According to hybrid DFT (HSE06), RhPdCuAl (F-43m) (+2% biaxial strain in the (111) plane) has a density of electronic states g(E) within roughly 0.2 eV on either side of the Fermi level of 0.160 states/eV per atom, a ⟨vF⟩ of 10.04 10⁵ m/s, an energy difference ΔE with respect to the unstrained lattice of 10.63 meV per atom and a direction-averaged in-plane stress σip (positive for tension) of 6.352 GPa.

According to DFT (r2SCAN), V6CuNi (Pm-3) has a density of electronic states g(E) within roughly 0.2 eV on either side of the Fermi level of 1.470 states/eV per atom.

According to hybrid DFT (HSE06), the molybdenum palladium silicide Mo4PdSi5 (P4/mmm) has a density of electronic states g(E) within roughly 0.2 eV on either side of the Fermi level of 0.630 states/eV per atom.

According to MS-B86bl, ZrPd (P4/nmm) (on the lattice of TaPd) has a density of electronic states g(E) within roughly 0.2 eV on either side of the Fermi level of 0.777 states/eV per atom.